Computed values

Crystal & System & Method & Remark & Result \\
\hline
ZrO$_{2}$ in the polar orthorhombic Pca2_1 phase & in-plane cell vectors of the polar phase's (101) plane scaled by 0% biaxial strain, own orientation of lowest energy & r2SCAN+rVV10 & - & average AIM (Bader) charge of Zr 2.69 e; average AIM (Bader) charge of O -1.35 e \\
cyclo[C(O)CCCHCHCH]_ad → CCCHCHCHCO_ad on the (100) surface of Ir & - & harmonic transition-state theory on r2SCAN+rVV10//rev-vdW-DF2 & the same calculation in rev-vdW-DF2 missed its lab check on barriers & log₁₀ of the forward rate constant k$_{f}$ (s⁻¹) at 200 °C 5.2; log₁₀ of the forward rate constant k$_{f}$ (s⁻¹) at 300 °C 6.6; log₁₀ of the forward rate constant k$_{f}$ (s⁻¹) at 400 °C 7.6; log10(k_−1/s⁻¹), reverse step, T = 300 °C -1.4 \\